Formula, Symmetry, Case, Theory, Remark, Result
the reaction CH2NH* → CHNH* + H* on Al-terminated Ni2Al3(10-11), -, -, rev-vdW-DF2, not checked against measurements, energy of reaction with all species adsorbed separately -0.08 eV
amorphous phase of In-Ga-Zn-O with 3:1:1 cation stoichiometry, -, "O atom (bonded to 4 In; 3.23 Å from the defect) at an O vacancy with one H 2.9 Å away (charge -1; as H on metal; the missing O was bonded to 2 In, 1 Ga and 1 Zn; the metals nearest to the vacant site are Ga at 1.4 Å, In at 2.0 Å, In at 2.2 Å, Zn at 2.4 Å and Ga at 3.2 Å)", HSE06 on r2SCAN geometries, "such values missed their lab check; a learned potential made the glass; the structure isn't a minimum in HSE06; it may ionize in a larger cell; metals trap two of the electrons, and in HSE06 such forms are almost never as stable as charge +1", nuclear quadrupole coupling constant C_Q of ¹⁷O -2.76 MHz
amorphous ternary oxide containing gallium and zinc in a mole ratio of 1 to 5, -, "Zn atom (bonded to 4 O; 3.96 Å from the defect) at interstitial H (charge -1; as H on metal; nearest metals Zn at 1.7 Å, Zn at 1.7 Å, Zn at 2.2 Å, Zn at 2.8 Å and Zn at 3.4 Å)", DFT-r2SCAN, such values missed their lab check; a learned potential made the glass; usually not the lowest form at this charge, ⁶⁷Zn quadrupolar coupling constant C_Q -17.9 MHz; EFG asymmetry parameter η 0.83
cubic wolfram (W), "Pm-3n, no. 223", "Cl bound to a monovacancy, most stable of the inequivalent W sites, vacancies equilibrated, in HCl/H2 at 1 bar each, assuming no compound precipitates", DFT-r2SCAN, not checked against measurements, log10 of the chlorine solubility (atoms per host atom) at 100 °C -79.2; log10 of the chlorine solubility (atoms per host atom) at 400 °C -45.9; log10 of the chlorine solubility (atoms per host atom) at 800 °C -30.3
cubic yttrium sesquioxide, "Ia-3, no. 206", "Si at the Y position adjacent to a vacancy on the Y sublattice, charge -2, on the Y site with 6 O at 2.25 to 2.33 Å, atom: O with 3 Y at 2.13 to 2.22 Å, 2.6 Å from the defect", PBEsol ΔSCF on r2SCAN geometries, such values missed their lab check, O 1s XPS chemical shift relative to the defect-free host -1.22 eV
hexagonal niobium disilicide (NbSi2), "P6_222, no. 180", "substrate-free layer, 1.62 nm thick, parallel to the (10-10) plane, 23-layer slab, Si-terminated on both sides, outermost Si–Si interlayer spacing 0.66 Å before relaxation", PBEsol on rescaled r2SCAN geometries, -, DOS at EF 0.537 states/(eV atom)
the aqueous equilibrium [TaO(C2H4NO2)(OH)3]⁻ + H2O ⇌ [TaO(C2H4NO2)(OH)4]²⁻ + H⁺, -, "ligand, in any protonation state: glycinate", PBE0-D3(BJ)/SMD//B3LYP-D4 with 12 explicit outer waters, the same calculation in ωB97M-V/SMD missed its lab check; the method's mean absolute error on like measurements is 2.2 log units, pK_a at 25 °C 11.2
tetrakis(dimethylamino)zirconium on the bare (100) face of Cu, -, "molecular adsorption, coverage 0.99 nm⁻²", r2SCAN+rVV10, -, net QTAIM charge of the adsorbate 0.01 e; change in surface work function due to the adsorbate -1.41 eV